Computed values

a free-standing HfO2 slab (parent phase: tetragonal P42/nmc, orientation: (101), cation layers: 3) (indexed on a 3.6 × 3.6 × 5.2 Å cell, with 4 × (O replaced by 2 F) on each face per 45 Å² cell) was studied in HSE06 on r2SCAN+rVV10 geometries (remark: this method missed its lab check; it may have no barrier to the lower form; only metastable; the k-mesh can miss a band edge), where its ionization energy from the bulk VBM averaged over both surfaces equals 11.48 eV.

Within one-shot HSE06 on r2SCAN+rVV10 orbitals and geometries, a Pbcn Hf0.5Zr0.5O2 (101) slab in vacuum (12 cation layers) (indexed on a 4.9 × 5.7 × 5.2 Å cell, Hf and Zr in alternate planes, bare) (remark: this method missed its lab check; the k-mesh can miss a band edge) is found to have an ionization energy from the bulk VBM at the surface with the higher vacuum level of 8.08 eV and an ionisation energy from the bulk band edge (face with the lower vacuum level) of 8.00 eV.